Simulation summary

Compound & Space group & Method & Result \\
\hline
AsGaSSe$_3$ & P1 & r²SCAN & ΔE$_f$ -0.3 eV per atom \\
half-Heusler MgNaP & - & rSCAN & mean atomic volume 21 Å3/atom \\